First-principles data

With HSE06, we obtain for a (100)-oriented URh2Ge2 surface (space group P4/nmm, tetragonal) (thickness t = 6.2 Å) (remark: not the ground state) a net spin moment of 0.61 μ_B/atom. Calculations on V5Mn6Ge (space group Cmmm) with BEEF-vdW (remark: doubtful: the result may owe much to the strain of another method's geometry) yield a net spin moment of 0.11 μ_B/atom. Calculations on MnGe2 (space group I4/mcm) with MS0 yield a net spin moment of 0.69 μ_B/atom. With r2SCAN, we obtain for the (100) surface of FePt4Ni3 (space group I4/mmm) (9.5 Å film) a net spin moment of 0.96 μ_B/atom.